[HSE06 ΔSCF on r2SCAN+rVV10 geometries] surface-hydroxylated (0001) α-Al2O3 (areal density of bridging OH = 15.3 nm⁻²), Al atom (in C4H10AlO; bonded to O and C, and to 2 O of the surface) of the adsorbed product of the step O-AlEt2* + H2O2 → O-AlEt(OEt)* + H2O (earlier: AlEt3 monomer binds at O-H and loses Et as C2H6), coverage 0.73 × 10¹⁴ cm⁻² (remark: not checked against measurements; the product may have lower forms): core-level Al 2p3/2 binding-energy shift (relative to Al bonded to 3 C in gaseous AlEt3) = -1.54 eV